When orthorhombic Ta2PtPd (Cmmm, No. 65) (biaxially strained by +1% in the (001) plane) is calculated with LAK, the volume is 17 A^3/atom. When tetragonal YRh2Sn (I4/mmm, No. 139) is calculated with AM05, the volume is 18 A^3/atom. When AuSi (Immm) is calculated with DFT (r2SCAN), the heat of formation is 0.1 eV/atom. When Ba2AgSbO6 (I4/m) is calculated with HISS (remark: doubtful: the k-points may have missed a band edge, or a crossing of bands), the calculated electronic band gap is 2.8 eV.